Q: What does HSE06 ΔSCF on r²SCAN geometries give for amorphous InGaZnO4 (cooled at 3 K/ps) (defect-free, quenched sample 4) (remark: such values missed their lab check; a learned potential made the glass)?
A: The change in the mean binding-energy difference O 1s less In 3d (relative to crystalline In2O3) is 0.18 eV, the change in the mean binding-energy difference O 1s less Ga 2p (relative to crystalline β-Ga2O3) is -0.20 eV and the change in the mean binding-energy difference O 1s less Zn 2p (relative to crystalline ZnO) is -0.34 eV.